DFT results

hexagonal KAgF2 in No. 194 ((11-20) biaxial strain, ε = +3%) was studied in PET-OMat-S (machine-learned potential), where its energy relative to the unstrained cell equals 5.912 meV/atom and its mean in-plane stress, positive in tension equals 1.768 GPa.
tetragonal Bi2OS2 in No. 129 ((001) biaxial strain, ε = +3%) was studied in rVV10, where its energy relative to the unstrained cell equals 19.65 meV/atom and its mean in-plane stress, positive in tension equals 4.418 GPa.
Within DFT (PBEsol), tetragonal BZO (BaZrO3) in No. 140 ((001) biaxial strain, ε = -3%) is found to have an energy relative to the unstrained cell of 25.65 meV/atom and a mean in-plane stress, positive in tension of -9.653 GPa.
tetragonal KTaAs2 in No. 122 ((001) biaxial strain, ε = -0.8%) was studied in DFT (PBEsol), where its energy relative to the unstrained cell equals 0.389 meV/atom and its mean in-plane stress, positive in tension equals -0.233 GPa.
CdBe3S3Se in Pmm2 (+3% uniaxial strain along [100]) was studied in TM, where its energy relative to the unstrained cell equals 5.253 meV/atom and its uniaxial stress, positive in tension equals 3.284 GPa.
ScAlN2 in R3m (+3% biaxial strain in the (0001) plane) was studied in DFT-LDA, where its energy relative to the unstrained cell equals 21.04 meV/atom and its mean in-plane stress, positive in tension equals 9.325 GPa.
triclinic MgZn2In2Se6 in No. 1 ((100) biaxial strain, ε = -2%) was studied in MACE-MPA-0 (machine-learned potential), where its energy relative to the unstrained cell equals 4.342 meV/atom and its mean in-plane stress, positive in tension equals -1.279 GPa.
fergusonite lutetium orthotantalate in No. 15 (-1.5% uniaxial deformation along [001], cell otherwise fixed) was studied in optPBE-vdW, where its energy relative to the unstrained cell equals 3.189 meV/atom and its uniaxial stress, positive in tension equals -5.168 GPa.
Within r2SCAN+rVV10, β-beryllia ((110) biaxial strain, ε = -2%) is found to have an energy relative to the unstrained cell of 10.02 meV/atom and a mean in-plane stress, positive in tension of -10.67 GPa.
cubic indium(III) nitride ((001) biaxial strain, ε = -2.4%) was studied in GFN1-xTB (tight binding), where its energy relative to the unstrained cell equals 6.717 meV/atom and its mean in-plane stress, positive in tension equals -2.597 GPa.
Within PET-MAD-S 1.6 (machine-learned potential), WPdPt in Cmcm (+2.4% biaxial strain in the (100) plane) is found to have an energy relative to the unstrained cell of 26.58 meV/atom and a mean in-plane stress, positive in tension of 11.29 GPa.
trigonal MgTlBiCl6 in No. 149 ((11-20) biaxial strain, ε = +1.2%) was studied in PET-OMat-S (machine-learned potential), where its energy relative to the unstrained cell equals 0.574 meV/atom and its mean in-plane stress, positive in tension equals 0.239 GPa.
tetragonal MgCdSi2P4 in No. 82 ((001) biaxial strain, ε = -2.4%) was studied in r2SCAN meta-GGA, where its energy relative to the unstrained cell equals 7.856 meV/atom and its mean in-plane stress, positive in tension equals -2.565 GPa.
Ba3CaTe4 in Cmmm (-1% biaxial strain in the (001) plane) was studied in mBEEF, where its energy relative to the unstrained cell equals 1.707 meV/atom and its mean in-plane stress, positive in tension equals -0.611 GPa.
Within r2SCAN meta-GGA, InAl3P4 in P3m1 (+6.75% shear strain between [0001] and [1-100]) is found to have an energy relative to the unstrained cell of 11.29 meV/atom and a shear stress of 2.454 GPa.
trigonal GaBAs2 in No. 156 ((0001) biaxial strain, ε = +2.4%) was studied in TM, where its energy relative to the unstrained cell equals 12.45 meV/atom and its mean in-plane stress, positive in tension equals 4.727 GPa.
Within r2SCAN meta-GGA, InAl2P3 in Imm2 (+2.4% biaxial strain in the (001) plane, other dimensions held) is found to have an energy relative to the unstrained cell of 14.05 meV/atom and a mean in-plane stress, positive in tension of 4.070 GPa.
cubic zirconium mononitride (+4.5% shear, axes [001] and [110]) was studied in AM05 (remark: doubtful), where its energy relative to the unstrained cell equals 7.969 meV/atom.
rhombohedral AlBP2 in No. 160 (+2% uniaxial deformation along [0001], cell otherwise fixed) was studied in DFT-LDA, where its energy relative to the unstrained cell equals 5.343 meV/atom and its uniaxial stress, positive in tension equals 5.531 GPa.
Within r2SCAN meta-GGA, cubic double perovskite strontium aluminum tantalate ((110) biaxial strain, ε = +2%) is found to have an energy relative to the unstrained cell of 11.11 meV/atom and a mean in-plane stress, positive in tension of 7.285 GPa.
hexagonal AgCuAl2O4 in No. 187 ((0001) biaxial strain, ε = +0.5%) was studied in rMS-RPBEl, where its energy relative to the unstrained cell equals 0.414 meV/atom and its mean in-plane stress, positive in tension equals 1.691 GPa.
W in Pm-3n (-0.75% biaxial strain in the (001) plane) was studied in PET-OMat-S (machine-learned potential), where its energy relative to the unstrained cell equals 3.878 meV/atom and its mean in-plane stress, positive in tension equals -5.074 GPa.
Within PET-OMat-S (machine-learned potential), cubic BaMoO3 ([001] axis strained uniaxially by +0.5%) is found to have an energy relative to the unstrained cell of 0.186 meV/atom and a uniaxial stress, positive in tension of 0.654 GPa.
Within SevenNet-l3i5 (machine-learned potential), tetragonal Y3Ru2In in No. 123 (+2% equibiaxial strain in (110), other strain components zero) is found to have an energy relative to the unstrained cell of 8.592 meV/atom and a mean in-plane stress, positive in tension of 2.899 GPa.